Simulation summary

r2SCAN+rVV10 predicts that the etch step (*O)3SiF + HCl(g) → (*O)2SiClF + *OH (HCl breaking the Si-O back bond) on α-cristobalite SiO₂ (101) slab, NH₂ coverage 4.9 nm⁻² (1.63 nm² cell) (remark: this method missed its lab check on barriers; a proton is already shared or passed in the adsorbed state; the surface is metastable, as it has a lower form) has an activation energy from the adsorbed state of 1.75 eV.